NaZn4As3 [P4/mmm]
functional: PET-OMAD-S (machine-learned potential)
energy of formation: -0.20 eV/atom